First-principles data

Compound & Space group & Method & Enthalpy of formation [eV/atom] \\
\hline
Ir$_{2}$Pt$_{3}$ & R$\bar{3}$m & TM & 0.01 \\